Simulation summary

## dissociative (e,2e) reaction of gas-phase CoO(OH) leading to neutral Co(OH) and the O⁺ ion
ωB97M-V//ωB97X-D3(BJ) results
remark: not checked against measurements; spin-contaminated
thermochemical reaction threshold ΔE(0 K): 17.90 eV

## diamond (C), Nᵢ center, charge -1, atom: N with 3 C at 1.27 to 1.38 Å, part of the defect
r2SCAN ΔSCF results
remark: such values missed their lab check
N 1s binding energy minus that of nitrogen substituting for carbon in charge state +1: -6.37 eV
N 1s BE shift due to initial-state effects, relative to the N-on-C defect at q = +1: -7.36 eV
final-state contribution to the N 1s core-level shift relative to N on the C site in charge state +1: 0.99 eV

## methylated amorphous SiO₂ with 2.8 × 10¹⁴ Si-CH₃/cm² and 1.4 × 10¹⁴ OH/cm² (SiOCH model), reaction O-H* + Ru(tmm)(CO)3 → O-Ru(CO)3(tmm·H)* (Ru(tmm)(CO)3 = tricarbonyl(trimethylenemethane)ruthenium) at a full inhibitor layer of octylphosphonic acid (bound by OctPO3H2 + OH* → PC8H18O3* + H2O; 0.7 per nm²), 1.45 nm² cell, gas at 10 Pa
transition-state theory on rev-vdW-DF2//r2SCAN+rVV10 results
remark: not checked against measurements; one patch of a glass that a learned potential made; the slab may have a lower form; with estimated vibrations
log10 k_fwd (k_fwd in s⁻¹, adsorbed reactant) at 250 °C: -10.7

## the gas-phase ion-pair formation e⁻ + AsO2I → AsOI⁺ + O⁻ + e⁻
ωB97M-V//ωB97X-D3(BJ) results
remark: not checked against measurements; unsure, as CCSD(T) disagrees
thermochemical reaction threshold ΔE(0 K): 10.83 eV

## gaseous CF3CHO, name: trifluoroacetaldehyde
binary-encounter-Bethe (BEB) theory on Hartree-Fock orbitals with an ωB97M-V threshold results
remark: not checked against measurements
electron energy at the peak of the ionisation cross section: 116 eV

## amorphous HfO₂ sandwiched between TaN(001) electrodes, O atom (bonded to 4 Hf at 2.12 to 2.29 Å; 4.1 Å into the amorphous HfO2 from the electrode's outer plane) in a stack
r2SCAN ΔSCF results
remark: atoms' shifts narrowly missed their lab check; one small model of the interface; the oxide's binding energies are probably too high
O 1s core-level binding energy referenced to EF and calibrated against one experimental peak: 531.68 eV

## Cu5 adsorbed on clean wurtzite ZnO(10-10), lowest form found, unreacted with the surface
r2SCAN+rVV10 results
remark: this method missed its lab check
energy per atom to break the cluster up completely into isolated adatoms on the surface: 0.88 eV
binding energy of one atom to the rest of the adsorbed cluster, relative to an isolated adatom (positive if bound): 1.16 eV
energy per atom above the bulk-metal reference: 1.16 eV
average energy per atom needed to remove all atoms of the cluster from the surface to vacuum as free atoms: 2.98 eV
E_3 + E_2 − EN (adsorbed clusters, N the total number of atoms): 1.11 eV

## pristine Cu(111), surface Cu atom (bonded to 9 Cu, and to N of the adsorbate; 0.1 Å above the adsorbate-free surface's top heavy atom; one of 3 alike) beside intact adsorbed NO, coverage 1.14 per nm²
RPBE ΔSCF on r2SCAN+rVV10 geometries results
Cu 2p3/2 core-level binding energy relative to EF (calibrated against one experimental peak): 932.80 eV
Cu 2p3/2 binding energy shift relative to the substrate peak: -0.01 eV